Calculated properties

When H at the asymmetric grain boundary (Σ75, 52.2°, (3 -4 0)/(2 -11 10)) in face-centered cubic Cu (lowest-lying configuration found, 8.34 solute atoms nm⁻²) is calculated with GGA-PBEsol (remark: not checked against measurements; a lower structure may exist), the segregation energy from its most stable site in bulk Cu (negative if bound) (mean per solute atom) is -0.21 eV.

We ran RPBE on aluminum diffusion along the coincidence-site-lattice interface between copper (111) and nitrogen-terminated TiN(111) (lattices matched 4:3 by surface cells, in-plane rotation 30°, TiN lattice strained to fit by -2.4% and -2.4%) (remark: the same calculation in r2SCAN missed its lab check; an idealized interface) and found that its segregation energy from its most stable site in bulk Cu (negative if bound) is -0.50 eV.

When O diffusion along the coincidence interface of Cu(111) with bcc Ta(110) (14:10 interface supercell, azimuthal rotation 10.2°, misfit strain of 3.1% and -2.7% taken up by Ta) is calculated with GGA-PBEsol (remark: the same calculation in r2SCAN missed its lab check; an idealized interface), the segregation energy from its most stable site in bulk Cu (negative if bound) is -4.30 eV.